## the reaction TiI4* + SiI3* → TiI3* + SiI4* on Si-terminated C49-TiSi2(021) (axes a < c < b)
rev-vdW-DF2 results
remark: this method missed its lab check; the surface itself rearranges; an adsorbate has partly split; close to its periodic image, so may depend on the cell's size; further bonds break past the saddle; the top lies below the separated reactants or products
E_TS − E_IS, with the reactants adsorbed separately as the initial state: 0.72 eV

## the reaction cod* + O* → cyclo[CCH2CH2CHCHCH2CH2CH]* + OH* on Ir(100), cod: 1,5-cyclooctadiene
r2SCAN+rVV10//rev-vdW-DF2 results
remark: the same calculation in rev-vdW-DF2 missed its lab check
E_TS − E_IS, with the reactants adsorbed separately as the initial state: 0.76 eV

## the reaction RhF6* + H* → RhF5* + HF* on Rh(111) precovered with 9.9 H per nm², 1.01 nm² cell
r2SCAN+rVV10//rev-vdW-DF2 results
remark: the same calculation in rev-vdW-DF2 missed its lab check on clean surfaces' barriers; the energy of spin polarization is rev-vdW-DF2's; the barrier may be too low, as DFT didn't follow the whole path; DFT didn't follow the whole path; the slab's lower magnetic state isn't used
E_TS − E_IS, with the reactants adsorbed separately as the initial state: 0.96 eV